First-principles data

Hf6CuZn5 in Immm, (001) facet, 6.9 Å thick film / r²SCAN+SOC (remark: doubtful: it includes the strain energy of another functional's geometry) / surface energy 1.9 J/m2
Cd3SnSe4 in I-42m, (100) facet, 9.4 Å thick film / r²SCAN+D3(BJ) (remark: doubtful: it includes the strain energy of another functional's geometry) / surface energy 0.7 J/m2
In2AlN2P in Imm2, (010) facet, 10.0 Å thick film / PET-OMAD-S (machine-learned potential) / surface energy 0.1 J/m2
BiAs3 in R-3m, (0001) facet, 11.0 Å thick film / DFT (PBEsol) / surface energy 0.2 J/m2
Co2PtNi2 in C2/m, (001) facet, 8.1 Å thick film / hybrid DFT (HSE06) (remark: doubtful: it includes the strain energy of another functional's geometry) / surface energy 1.6 J/m2
Pt2CuIn in I4/mmm, (100) facet, 8.1 Å thick film / BLYP (remark: doubtful: it includes the strain energy of another functional's geometry) / surface energy 0.8 J/m2
orthorhombic NiGe in Pnma, (001) surface, 8.6 Å film / DFT-LDA (remark: doubtful: it includes the strain energy of another functional's geometry) / surface energy 1.8 J/m2
Ca3Zn2Ge4 in C2/m, (110) surface, 11.7 Å film / r²SCAN+SOC (remark: doubtful: it includes the strain energy of another functional's geometry) / surface energy 0.8 J/m2